DFT results

1. N3S3F3 (space group R-3): derived from HSE06, and from the study of self-trapping (r2SCAN+rVV10, with the carrier's self-interaction removed), with any spin-orbit correction theoretical band gap, with any spin-orbit shift, less the depth of the self-trapped hole's level 4.17 eV
2. TlBaCaY(C2O4)4·8H2O (space group C2): derived from HSE06, and from the study of self-trapping (r2SCAN+rVV10, with the carrier's self-interaction removed), with any spin-orbit correction theoretical band gap, with any spin-orbit shift, less the depth of the self-trapped hole's level 1.80 eV
3. CuLiO6P2 (space group C2/c): derived from HSE06, and from the study of self-trapping (r2SCAN, with the carrier's self-interaction removed), with any spin-orbit correction theoretical band gap, with any spin-orbit shift, less the depth of the self-trapped hole's level 1.69 eV
4. AlNaO2 (space group Cm): derived from HSE06, and from the study of self-trapping (r2SCAN, with the carrier's self-interaction removed), with any spin-orbit correction theoretical band gap, with any spin-orbit shift, less the depth of the self-trapped hole's level 2.28 eV
5. F12H12KN3Sn4 (space group P1): derived from HSE06, and from the study of self-trapping (r2SCAN+rVV10, with the carrier's self-interaction removed), with any spin-orbit correction theoretical band gap, with any spin-orbit shift, less the depth of the self-trapped hole's level 1.33 eV
6. YPS4 (space group I41/acd): derived from HSE06, and from the study of self-trapping (r2SCAN+rVV10, with the carrier's self-interaction removed), with any spin-orbit correction theoretical band gap, with any spin-orbit shift, less the depth of the self-trapped hole's level 2.31 eV
7. BaAl2Se4 (space group I-4): derived from HSE06, and from the study of self-trapping (r2SCAN+rVV10, with the carrier's self-interaction removed), with any spin-orbit correction theoretical band gap, with any spin-orbit shift, less the depth of the self-trapped hole's level 2.69 eV
8. Be2H6Mg (space group Ibam): derived from HSE06, and from the study of self-trapping (r2SCAN, with the carrier's self-interaction removed), with any spin-orbit correction theoretical band gap, with any spin-orbit shift, less the depth of the self-trapped hole's level 2.88 eV